* ZnVSF5 (space group No. 2): r2SCAN+U C45 4.3 GPa, C46 -0.5 GPa, C56 -0.8 GPa
* Zn4B6O12Se (space group No. 217): DFT-r2SCAN C11 293 GPa, C12 140 GPa, C44 98.5 GPa
* Na2BaSi2O6 (space group P21): DFT-r2SCAN C46 -5.6 GPa
* Zr2CoRu (space group P4/mmm): DFT-r2SCAN C11 294 GPa, C12 97.7 GPa, C13 99.0 GPa, C33 269 GPa, C44 64.6 GPa, C66 65.0 GPa
* Ta4WRu3 (space group No. 139): DFT-r2SCAN C11 406 GPa, C12 200 GPa, C13 192 GPa, C33 422 GPa, C44 105 GPa, C66 87.8 GPa
* Sc3CoCu2 (space group No. 123): DFT-r2SCAN C11 160 GPa, C12 60.5 GPa, C13 67.1 GPa, C33 160 GPa, C44 52.2 GPa, C66 53.7 GPa
* Ba2MnTe3 (space group No. 63): r2SCAN+rVV10 (remark: elastically unstable) C44 -2.2 GPa, C55 18.6 GPa, C66 22.9 GPa
* Ta2NbMn9 (space group No. 1): DFT-r2SCAN C24 1.5 GPa, C25 -0.4 GPa, C26 10.4 GPa, C34 3.4 GPa, C35 1.3 GPa, C36 0.0 GPa